Computed values

[revTPSS] La₂Sb (I4/mmm, tetragonal): average DOS within approximately ±0.2 eV of the Fermi level = 1.360 states/eV per atom